Simulation summary

Task: estimate the r2SCAN + Landauer transport result for N at the (10-11)[1-210] symmetric tilt grain boundary in hcp Ru (interstitial, 7.6 solute atoms per nm²) (remark: this method missed its lab check on pure metals' clean boundaries).
Answer: specific resistance added to the clean boundary's 0.521 fΩ m², specific resistance 0.805 fΩ m², mean electron reflection probability 56.7 % and Landauer conductance per area 0.7043 ×10¹⁵ S/m²

Q: What does transition-state theory on HSE06-D3(BJ)//r2SCAN+rVV10 give for the reaction O-H* + RuCp2 → O-Ru(C5H5)* + CpH (RuCp2 = bis(cyclopentadienyl)ruthenium) at a full inhibitor layer of butylphosphonic acid (bound by BuPO3H2 + OH* → PC4H10O3* + H2O; 3.4 per nm²) on non-crystalline SiO2 with 4.1 surface OH groups per square nanometer (A = 1.45 nm², P = 10 Pa) (remark: not checked against measurements; a structure isn't fully relaxed; from a constrained structure, not a true saddle; one patch of a glass that a learned potential made; the slab has a lower form; with estimated vibrations)?
A: The log10 of the rate constant of the reaction from the adsorbed state in s⁻¹ (250 °C) is -57.0.

Q: What does B2GP-PLYP-D3(BJ)//ωB97X-D3(BJ) give for the gas-phase bond fission of MoSCl2 yielding MoCl2 + S (remark: not checked against measurements; spin-contaminated)?
A: The bond dissociation energy at 0 K is 4.76 eV.

Q: What does r2SCAN+rVV10 give for Mo ad-cluster of 2 atoms on Co(0001) (most stable configuration found, no reaction with the surface) (remark: this method missed its lab check)?
A: The binding energy per atom against isolated adatoms (positive if bound) is 0.67 eV, the energy to detach one atom as an isolated adatom is 1.35 eV, the energy per atom relative to the bulk metal is 1.93 eV and the binding energy per atom against free atoms (positive if bound) is 4.06 eV.